{"formula": "LaCl₃(101̄0)", "case": "reaction La* + 3 Cl* + 2 CH3OH(g) → La vacancy + LaCl(OCH3)2(g) + 2 HCl(g) at a top La atom (originally bonded to 8 Cl), 1.96 nm² cell", "xc": "ωB97M-V//r²SCAN+rVV10", "remark": "r2SCAN+rVV10 missed its lab check on which materials etch", "overall ΔE per removed atom [eV]": 6.47}
{"formula": "fluorinated α-Al₂O₃(0001) with 10.2 F/nm²", "case": "reaction Al* + 3 F* + 2 NH3(g) → Al vacancy + AlF(NH2)2(g) + 2 HF(g) at a top Al atom (originally bonded to 3 F and 3 O), in a rebuilt form of the surface, 1.37 nm² cell", "xc": "RPBE//r²SCAN+rVV10", "remark": "r2SCAN+rVV10 missed its lab check on which materials etch; the surface has many rebuilt forms, and lower ones may exist", "overall ΔE per removed atom [eV]": 4.64}
{"formula": "6-fold site of α-AlF₃(011̄2)", "case": "reaction Al* + 3 F* + HCl(g) → Al vacancy + AlF2Cl(g) + HF(g) at a top Al atom (originally bonded to 6 F), 1.92 nm² cell", "xc": "HSE06-D3(BJ)//r²SCAN+rVV10", "remark": "r2SCAN+rVV10 missed its lab check on which materials etch", "overall ΔE per removed atom [eV]": 5.46}
{"formula": "fluorinated m-ZrO₂(1̄11) with 18.0 F/nm²", "case": "reaction Zr* + 4 F* + CH3COOH(g) → Zr vacancy + ZrF3(CH3COO)(g) + HF(g) at a top Zr atom (originally bonded to 6 F; already out on the surface, 6.4 Å from its lattice site), in a rebuilt form of the surface, 1.33 nm² cell", "xc": "HSE06-D3(BJ)//r²SCAN+rVV10", "remark": "r2SCAN+rVV10 missed its lab check on which materials etch; the surface has many rebuilt forms, and lower ones may exist; the surface is metastable, as it has a lower form", "overall ΔE per removed atom [eV]": 2.57}
{"formula": "amorphous ZrF₄", "case": "reaction Zr* + 4 F* + 3 HBr(g) → Zr vacancy + ZrFBr3(g) + 3 HF(g) at a top Zr atom (originally bonded to 6 F), 1.39 nm² cell", "xc": "r²SCAN+rVV10", "remark": "this method missed its lab check on which materials etch; one site of one small amorphous model", "overall ΔE per removed atom [eV]": 3.50}
{"formula": "ZnF2(110) with one added ZnF2 unit", "case": "reaction Zn* + 2 F* + PMe3(g) → ZnF2(PMe3)(g) at the added Zn atom (originally bonded to 5 F), 1.65 nm² cell", "xc": "rev-vdW-DF2//r²SCAN+rVV10", "remark": "not checked against measurements", "overall ΔE per removed atom [eV]": 0.85}
{"formula": "MnCl₂(101̄4)", "case": "reaction Mn* + 2 Cl* + 2 iPrOH(g) → Mn vacancy + Mn(OiPr)2(g) + 2 HCl(g) at a top Mn atom (originally bonded to 5 Cl), 1.58 nm² cell", "xc": "ωB97M-V//r²SCAN+rVV10", "remark": "r2SCAN+rVV10 missed its lab check on which materials etch", "overall ΔE per removed atom [eV]": 4.94}
{"formula": "LaF3(0001)", "case": "reaction La* + 3 F* + 3 CF3COOH(g) → La vacancy + La(CF3COO)3(g) + 3 HF(g) at a top La atom (originally bonded to 9 F), 1.33 nm² cell", "xc": "ωB97M-V//r²SCAN+rVV10", "remark": "r2SCAN+rVV10 missed its lab check on which materials etch", "overall ΔE per removed atom [eV]": 6.02}
{"formula": "bulk Ni", "sg": "Fm-3m", "case": "etch reaction Ni(s) + 3 PF3(g) → Ni(PF3)3(g)", "xc": "r²SCAN+rVV10", "overall ΔE per removed atom [eV]": -0.75}
{"formula": "CdF₂(111)", "case": "reaction Cd* + 2 F* + CO(g) → Cd vacancy + CdF2(CO)(g) at a top Cd atom (originally bonded to 7 F), 1.50 nm² cell", "xc": "rev-vdW-DF2//r²SCAN+rVV10", "remark": "not checked against measurements", "overall ΔE per removed atom [eV]": 3.61}
{"formula": "bulk LiF", "sg": "Fm-3m", "case": "etch reaction LiF(s) + THF(g) → LiF(THF)(g)", "xc": "HSE06-D3(BJ)//r²SCAN+rVV10", "remark": "only r2SCAN+rVV10 has a lab check's verdict", "overall ΔE per removed atom [eV]": 2.22}
{"formula": "BaF₂ (bulk)", "sg": "Fm-3m", "case": "etch reaction BaF2(s) + pyridine(g) → BaF2(py)(g) (py = pyridine)", "xc": "RPBE//r²SCAN+rVV10", "remark": "only r2SCAN+rVV10 has a lab check's verdict", "overall ΔE per removed atom [eV]": 2.26}
{"formula": "SrF₂(111)", "case": "reaction Sr* + 2 F* + 2 SiBr4(g) → Sr vacancy + SrBr2(g) + 2 SiFBr3(g) at a top Sr atom (originally bonded to 7 F), 1.29 nm² cell", "xc": "HSE06-D3(BJ)//r²SCAN+rVV10", "remark": "r2SCAN+rVV10 missed its lab check on which materials etch", "overall ΔE per removed atom [eV]": 4.88}
{"formula": "fluorinated bixbyite Y2O3(111), with 3.1 F per nm²", "case": "reaction Y* + 3 F* + 3 Ga(NMe2)3(g) → Y vacancy + Y(NMe2)3(g) + 3 GaF(NMe2)2(g) at a top Y atom (originally bonded to 3 O and 3 F), 1.94 nm² cell", "xc": "RPBE//r²SCAN+rVV10", "remark": "r2SCAN+rVV10 missed its lab check on which materials etch", "overall ΔE per removed atom [eV]": 7.95}
{"formula": "GaF₃(011̄2) at its fivefold site", "case": "reaction Ga* + 3 F* + 2 SiH4(g) → Ga vacancy + GaH2F(g) + 2 SiH3F(g) at a top Ga atom (originally bonded to 5 F), 2.01 nm² cell", "xc": "rev-vdW-DF2//r²SCAN+rVV10", "remark": "r2SCAN+rVV10 missed its lab check on which materials etch", "overall ΔE per removed atom [eV]": 2.48}
{"formula": "bulk CoCl2", "sg": "R-3m", "case": "etch reaction CoCl2(s) + 2 Hdmae(g) → Co(dmae)2(g) + 2 HCl(g) (dmae = 2-dimethylaminoethoxide)", "xc": "HSE06-D3(BJ)//r²SCAN+rVV10", "remark": "only r2SCAN+rVV10 has a lab check's verdict", "overall ΔE per removed atom [eV]": 2.65}
{"formula": "InF₃(011̄2)", "case": "reaction In* + 3 F* + CF3COOH(g) → In vacancy + InF2(CF3COO)(g) + HF(g) at a top In atom (originally bonded to 6 F), 1.17 nm² cell", "xc": "HSE06-D3(BJ)//r²SCAN+rVV10", "remark": "r2SCAN+rVV10 missed its lab check on which materials etch", "overall ΔE per removed atom [eV]": 4.35}
{"formula": "amorphous SiO₂ at a free-OH density of 1.4 nm⁻²", "case": "reaction Si* + 4 Hhfac(g) → Si vacancy holding 4 H + Si(hfac)4(g) at a top Si atom (originally bonded to 4 O), 1.45 nm² cell", "xc": "ωB97M-V//r²SCAN+rVV10", "remark": "r2SCAN+rVV10 missed its lab check on which materials etch; a state may be metastable; another Si also takes a fifth neighbour, which the equation doesn't show; one patch of a glass that a learned potential made; the site is in a strained three-membered ring; the surface is metastable, as it has a lower form", "overall ΔE per removed atom [eV]": -1.66}
{"formula": "alpha-PdCl₂(110)", "case": "reaction Pd* + 2 Cl* + 2 THF(g) → Pd vacancy + PdCl2(THF)2(g) at a top Pd atom (originally bonded to 4 Cl), 1.55 nm² cell", "xc": "rev-vdW-DF2//r²SCAN+rVV10", "remark": "not checked against measurements", "overall ΔE per removed atom [eV]": 2.32}
{"formula": "NiF2(110)", "case": "reaction Ni* + 2 F* + HCOOH(g) → Ni vacancy + NiF(HCOO)(g) + HF(g) at a top Ni atom (originally bonded to 5 F), 1.20 nm² cell", "xc": "HSE06-D3(BJ)//r²SCAN+rVV10", "remark": "r2SCAN+rVV10 missed its lab check on which materials etch", "overall ΔE per removed atom [eV]": 4.86}
{"formula": "HfF₄(100)", "case": "reaction Hf* + 4 F* + N2H4(g) → Hf vacancy + HfF4(N2H4)(g) at a top Hf atom (originally bonded to 6 F), 1.52 nm² cell", "xc": "rev-vdW-DF2//r²SCAN+rVV10", "remark": "not checked against measurements", "overall ΔE per removed atom [eV]": 1.69}
{"formula": "bulk SnF4", "sg": "I4/mmm", "case": "etch reaction SnF4(s) + 3 C2H6(g) → SnF(C2H5)3(g) + 3 HF(g)", "xc": "r²SCAN+rVV10", "overall ΔE per removed atom [eV]": 4.37}
{"formula": "CrF₃ (bulk)", "sg": "R-3c", "case": "etch reaction CrF3(s) + 2 HCl(g) → CrFCl2(g) + 2 HF(g)", "xc": "rev-vdW-DF2//r²SCAN+rVV10", "remark": "only r2SCAN+rVV10 has a lab check's verdict", "overall ΔE per removed atom [eV]": 2.47}
{"formula": "CuBr (bulk)", "sg": "F-43m", "case": "etch reaction CuBr(s) + NH3(g) → CuBr(NH3)(g)", "xc": "ωB97M-V//r²SCAN+rVV10", "remark": "only r2SCAN+rVV10 has a lab check's verdict", "overall ΔE per removed atom [eV]": 0.58}
{"formula": "fluorinated (110)-oriented rutile SnO₂ with a surface fluorine concentration of 9.3 atoms nm⁻²", "case": "reaction Sn* + 4 F* + 2 pyridine(g) → Sn vacancy + SnF4(py)2(g) (py = pyridine) at a top Sn atom (originally bonded to 5 O and 1 F), 1.29 nm² cell", "xc": "RPBE//r²SCAN+rVV10", "remark": "not checked against measurements; sensitive to the slab's thickness", "overall ΔE per removed atom [eV]": 1.09}
{"formula": "HfF4(100) with one added HfF4 unit", "case": "reaction Hf* + 4 F* + 4 HBr(g) → HfBr4(g) + 4 HF(g) at the added Hf atom (originally bonded to 6 F), 1.52 nm² cell", "xc": "RPBE//r²SCAN+rVV10", "remark": "r2SCAN+rVV10 missed its lab check on which materials etch", "overall ΔE per removed atom [eV]": 0.81}
{"formula": "CuCl(110)", "case": "reaction Cu* + Cl* + CH3OH(g) → Cu vacancy + Cu(OCH3)(g) + HCl(g) at a top Cu atom (originally bonded to 3 Cl), 1.60 nm² cell", "xc": "rev-vdW-DF2//r²SCAN+rVV10", "remark": "r2SCAN+rVV10 missed its lab check on which materials etch; the whole slab distorted, so it may not be the real surface", "overall ΔE per removed atom [eV]": 3.74}
{"formula": "CaF₂(111)", "case": "reaction Ca* + 2 F* + Ga(NMe2)3(g) → Ca vacancy + CaF(NMe2)(g) + GaF(NMe2)2(g) at a top Ca atom (originally bonded to 7 F), 1.52 nm² cell", "xc": "HSE06-D3(BJ)//r²SCAN+rVV10", "remark": "r2SCAN+rVV10 missed its lab check on which materials etch", "overall ΔE per removed atom [eV]": 7.38}
{"formula": "MgF₂ (bulk)", "sg": "P42/mnm", "case": "etch reaction MgF2(s) + 2 iPrOH(g) → Mg(OiPr)2(g) + 2 HF(g)", "xc": "rev-vdW-DF2//r²SCAN+rVV10", "remark": "only r2SCAN+rVV10 has a lab check's verdict", "overall ΔE per removed atom [eV]": 5.15}
{"formula": "(111) surface of β-PbF₂", "case": "reaction Pb* + 2 F* + 2 SiCl4(g) → Pb vacancy + PbCl2(g) + 2 SiFCl3(g) at a top Pb atom (originally bonded to 7 F), 1.35 nm² cell", "xc": "RPBE//r²SCAN+rVV10", "remark": "r2SCAN+rVV10 missed its lab check on which materials etch; may include a rearrangement of the surface; the vacancy's form may be peculiar to r2SCAN+rVV10", "overall ΔE per removed atom [eV]": 1.26}